Computed values

Ca5AgGa2 (I4/mcm) by DFT (r2SCAN) => modulus of elasticity in shear 10.2 GPa, Young's modulus E 27.6 GPa, Poisson's ratio 0.35, crystallographic density D_x 3.16 g cm⁻³, bulk modulus 30.6 GPa, universal anisotropy factor A_U 6.9
Y4MgCr3O12 (P-1) by r²SCAN+U => effective valence band density of states (300 K) 2.5e+20 cm⁻³, splitting between the top valence band and the next same-spin band 0.02 eV, energy spacing ΔE between the α- and β-spin valence-band tops 0.10 eV
Cs4Sb2S5 (Cm) by r²SCAN + spin-orbit coupling => spin-splitting energy ΔE (VB) 0.00 meV, coefficient α of the SOC-induced valence-band spin splitting 0.06 eV Å, energy separation of the spin-split conduction bands 21 meV
CrVF5 (C2/c) by r²SCAN+U => 46 component of the elastic stiffness tensor in Voigt notation 7.9 GPa
Sc8Ge3Te4S (R-3m) by DFT (r2SCAN) => B_0 75 GPa
LuNbN2 (P6_3/mmc) by r²SCAN shifted to the HSE06 gap => ordinary refractive index at 589 nm 5.35, refractive index for 589 nm light polarised parallel to the c-axis 4.60
Ac(OH)2I (P2_1/m) by r²SCAN+rVV10 => [101]-direction electron mass 0.44 m_e, effective electron mass in the b direction 0.45 m_e, electron effective mass along a direction 10° from [10−1] 1.4 m_e
Cu3Ni4NbO12 (Im-3) by r²SCAN+U => local magnetic moment on Cu 0.54 μ_B, local magnetic moment on Ni 1.08 μ_B, local magnetic moment on Nb 0.04 μ_B
Ca2AgAl7 (P-4m2) by DFT (r2SCAN) => real relative permittivity (n² − k²) at 633 nm 4.1, imaginary part of the dielectric function at 633 nm 30
YMnCo3B (P6/mmm) by DFT (r2SCAN) => number of 4d electrons per yttrium atom in filled states 2.3, band center ε_4d − E_F of occupied Y states -2.51 eV, number of 3d electrons per manganese atom in filled states 5.7, band center ε_3d − E_F of occupied Mn states -2.37 eV, number of 3d electrons per cobalt atom in filled states 7.8, band center ε_3d − E_F of occupied Co states -2.32 eV
ScHfZr6 (Amm2) by DFT (r2SCAN) => Hf–Zr nearest-neighbor distance 3.16 Å, NN Zr–Zr separation 3.17 Å, Sc–Zr nearest-neighbor distance 3.18 Å
Gd2NF3 (C2/m) by DFT (r2SCAN) => splitting between the top valence band and the next same-spin band 0.00 eV